{"formula": "gallium zinc oxide (amorphous, 1 Ga per 2 Zn)", "case": "Zn atom (bonded to 4 O; 3.50 Å from the defect) at an O vacancy (charge +2; the missing O was bonded to 1 Ga and 3 Zn; nearest metals Zn at 2.1 Å, Ga at 2.3 Å, Zn at 2.5 Å, Zn at 2.7 Å and Zn at 2.9 Å)", "xc": "HSE06 on r2SCAN geometries", "remark": "such values missed their lab check; a learned potential made the glass; includes a lasting rearrangement of the glass", "quadrupole coupling C_Q of ⁶⁷Zn [MHz]": 17.0}
{"formula": "NiCl2 adsorbate on delta-Ni2Si(100) indexed with b < a < c, Ni termination, precovered with Si at 13.4 nm⁻²", "case": "1.05 nm² of surface per periodic cell", "xc": "rev-vdW-DF2", "remark": "this method missed its lab check on clean surfaces; the surface itself rearranges; it may split as it lands", "adsorption energy (negative if bound) [eV]": -3.56, "change in adsorption energy from the clean surface (positive if weaker) [eV]": 0.33}
{"formula": "ferroelectric lithium metaniobate", "case": "Fe_Nb defect", "xc": "r2SCAN with HSE06 band edges", "remark": "less sure for a partly filled d or f shell; an unsure finite-size correction; the host's gap is unsure; this method missed its lab check", "transition level above valence band (+6/+4) [eV]": 0.98, "transition level below conduction band (+6/+4) [eV]": 4.05}
{"formula": "a (001) superlattice of perovskite SrTiO3 and SrHfO3", "case": "3 and 1 cation planes in turn, stress-free, space group Pc, pseudocubic axes a ≤ b", "xc": "PBEsol on r2SCAN+rVV10 geometries", "remark": "this method missed its lab check; its symmetry isn't settled", "optical permittivity along a": 5.55, "optical permittivity along b": 5.55, "optical permittivity along c": 5.69}
{"formula": "diamond cubic elemental silicon", "sg": "Fd-3m, no. 227", "case": "Zn_Si-Co_i pair, μ_tot(q = +1) = 0 μB, μ_tot(q = 0) = 1 μB", "xc": "DD-r2SCAN", "remark": "may be a broken-symmetry spin state; the spin is unsure; such values missed their lab check", "effective phonon energy (charge +1, along the +1/0 configuration coordinate) [meV]": 19, "relaxation energy (charge 0, from the geometry of charge +1) [eV]": 0.10, "Huang Rhys factor (charge 0, from the geometry of charge +1)": 4.5, "effective phonon energy (charge 0, along the +1/0 configuration coordinate) [meV]": 22}
{"formula": "a free-standing (110) film of 4 cation layers cut from α-PbO2-type (Pbcn) SnO2", "case": "indexed on a 4.7 × 5.7 × 5.2 Å cell, with 2 HF taken up on each face per 39 Å² cell", "xc": "LDA on r2SCAN+rVV10 geometries", "remark": "not checked against measurements; sensitive to the arrangement of H", "magnitude of the difference between its faces' vacuum levels [eV]": 0.00}
{"formula": "the reaction SiH2Cl2* → SiH2Cl* + Cl* on Si-terminated CoSi2(111) precovered with 0.7 iPr-dad per nm²", "case": "1.49 nm² cell, iPr-dad: 1,4-diisopropyl-1,4-diazabutadiene", "xc": "harmonic transition-state theory on r2SCAN+rVV10//rev-vdW-DF2", "remark": "the same calculation in rev-vdW-DF2 missed its lab check on clean surfaces' barriers", "log10 of the forward rate constant in s⁻¹ (200 °C)": 5.1, "log10 of the forward rate constant in s⁻¹ (300 °C)": 6.3, "log10 of the forward rate constant in s⁻¹ (400 °C)": 7.1, "log10 of the backward rate constant in s⁻¹ (300 °C, per site at unit coverages)": -2.6, "log10 of the reaction probability per collision from the gas (300 °C, if the layer doesn't block it)": -5.9}
{"formula": "Mn-doped ZnO (P63mc, 6.25% of Zn sites substituted, 2.6×10²¹ cm⁻³)", "case": "periodic neutral impurities, r2SCAN lattice of the undoped host, spin-orbit coupling neglected", "xc": "r2SCAN", "remark": "not checked against measurements", "magnetic moment per dopant [μB]": 5, "magnetic moment on Mn [μB]": 4.42, "magnetic moment on Mn's neighbors [μB]": 0.21}
{"formula": "Al5W", "sg": "P6322", "case": "interstitial C next to a vacancy of Al, vacancy on the 6g Al site", "xc": "PBEsol", "remark": "not checked against measurements", "formation energy relative to that of C's most stable site (extreme Al-rich limit, where a native defect costs no energy) [eV]": 1.18, "formation energy relative to that of C's most stable site (extreme W-rich limit, where a native defect costs no energy) [eV]": 0.69, "formation energy relative to that of C's most stable site (chemical potentials midway between their two extremes) [eV]": 0.93}
{"formula": "monoclinic hafnium(IV) oxide", "sg": "P2_1/c, no. 14", "case": "C_O-Sc_Hf pair, minimum-energy configuration at every charge state", "xc": "HSE06", "remark": "the supercell may bias an open shell's anisotropy; not checked against measurements", "lowest principal value of the elastic dipole (positive if it expands the crystal) (charge +2, Fermi level at the valence band top) [eV]": -7.1, "middle principal value of the elastic dipole (positive if it expands the crystal) (charge +2, Fermi level at the valence band top) [eV]": 0.6, "highest principal value of the elastic dipole (positive if it expands the crystal) (charge +2, Fermi level at the valence band top) [eV]": 3.8}
{"formula": "indium gallium oxide (amorphous, 2 In per 1 Ga)", "case": "H atom (neighbours Ga at 1.56 Å (which has 3 O), In at 2.22 Å (4 O); nearest O at 2.43 and 2.44 Å) at an O vacancy with one H 2.8 Å away (charge -1; as H on metal; the missing O was bonded to 2 In and 2 Ga; the metals nearest to the vacant site are In at 1.8 Å, Ga at 1.9 Å, In at 2.2 Å, Ga at 2.5 Å and Ga at 3.6 Å)", "xc": "r2SCAN", "remark": "such values missed their lab check, which had only other elements; a learned potential made the glass; metals trap two of the electrons, and in HSE06 such forms are almost never as stable as charge +1; includes a lasting rearrangement of the glass", "quadrupole coupling C_Q of ²H [MHz]": 0.085, "field-gradient asymmetry η": 0.12}
{"formula": "defect-free freestanding 1H-WS2 monolayer with one C atom on it", "xc": "rev-vdW-DF2 on r2SCAN+rVV10 geometries", "remark": "r2SCAN+rVV10 missed the one such barrier measured; the top is a crossing of two spin states, not a saddle; a lower state that displaces an atom of the sheet isn't counted; partly strain, at r2SCAN+rVV10's lattice constant", "barrier to pass through the sheet from its deepest site [eV]": 1.87}
{"formula": "gaseous PCl2(hmds)", "case": "name: (bis(trimethylsilyl)amino)dichlorophosphine", "xc": "binary-encounter-Bethe (BEB) theory on Hartree-Fock orbitals with an ωB97M-V threshold", "remark": "not checked against measurements", "total electron-impact ionization cross section at 10 eV [Å²]": 0.174, "total electron-impact ionization cross section at 12 eV [Å²]": 0.704, "total electron-impact ionization cross section at 15 eV [Å²]": 3.44, "total electron-impact ionization cross section at 20 eV [Å²]": 11.3, "total electron-impact ionization cross section at 30 eV [Å²]": 22.6, "total electron-impact ionization cross section at 50 eV [Å²]": 31.7}
{"formula": "zincblende cadmium(II) telluride", "sg": "F-43m, no. 216", "case": "F_Te-V_Cd pair, charge +1, atom: Te with 1 Te at 2.81 Å and 2 Cd at 2.87 to 2.91 Å, 2.2 Å from the defect", "xc": "r2SCAN ΔSCF", "remark": "such values missed their lab check, which had only other elements; less sure, as charge may have moved towards the hole", "core-level Te 3d binding-energy shift (relative to the perfect crystal) [eV]": 0.69, "final-state (screening) part of the Te 3d shift (relative to the perfect crystal) [eV]": -0.08}
{"formula": "gaseous GaF3(C2H4)", "case": "name: (ethylene)trifluorogallium", "xc": "G0W0@ωB97X-D3(BJ)//ωB97X-D3(BJ)", "remark": "not checked against measurements", "binding energy of occupied level 8 (counted from the highest, with levels of like energy grouped) [eV]": 17.3, "binding energy of occupied level 9 (counted from the highest, with levels of like energy grouped) [eV]": 18.2, "binding energy of occupied level 10 (counted from the highest, with levels of like energy grouped) [eV]": 21.5, "binding energy of occupied level 11 (counted from the highest, with levels of like energy grouped) [eV]": 27.0, "binding energy of occupied level 12 (counted from the highest, with levels of like energy grouped) [eV]": 27.5, "binding energy of occupied level 13 (counted from the highest, with levels of like energy grouped) [eV]": 27.8}
{"formula": "SiO2(101) surface (α-cristobalite) bearing 4.9 OH/nm² as single silanols", "case": "reaction O-V(C5H5)* + H2O → O-V(OH)* + CpH (co-reactant's ligand exchange; following O-H* + VCp2 → O-V(C5H5)* + CpH; the grafted V is bonded to one O and one OH of the surface), cell cross-section 1.63 nm² parallel to the surface", "xc": "transition-state theory on RPBE//r2SCAN+rVV10", "remark": "r2SCAN+rVV10 missed its lab check on barriers; a lower path may exist", "log10 of the rate of crossing the barrier in s⁻¹ (from the gas at 1 Torr, per free site, 100 °C)": -9.9, "log10 of the rate of crossing the barrier in s⁻¹ (from the gas at 1 Torr, per free site, 200 °C)": -7.5, "log10 of the rate of crossing the barrier in s⁻¹ (from the gas at 1 Torr, per free site, 300 °C)": -6.0, "log10 of the rate of crossing the barrier in s⁻¹ (from the gas at 1 Torr, per free site, 400 °C)": -4.9, "log10 of the rate constant of crossing the barrier in s⁻¹ (from the adsorbed state, 100 °C)": -2.8, "log10 of the rate constant of crossing the barrier in s⁻¹ (from the adsorbed state, 200 °C)": 0.3}